First-principles data

## Q³ α-cristobalite SiO2(101) surface (4.9 SiOH nm⁻²), band of the Si-O stretch of O bonded to Hf and Si (mixed with the Hf-O stretch of O bonded to Hf and Si; bend of OH bonded to Si; one mode per cell) at the reacting site after the step Si-O-H* + HfCl4 → Si-O-HfCl3* + HCl (earlier: SiCl4 binds at O-H and loses Cl as HCl, then H2O replaces the grafted group's Cl with OH, releasing HCl (three times)), 1.6 nm² cell
rev-vdW-DF2 results
remark: such values missed their lab check in r2SCAN+rVV10; the product may have lower forms
harmonic frequency: 1005 cm^-1